{"formula": "tetragonal TiNbCN", "sg": "I41md", "case": "(110)-oriented surface, 6.1 Å film", "xc": "BEEF-vdW", "calculated band gap [eV]": 0.00}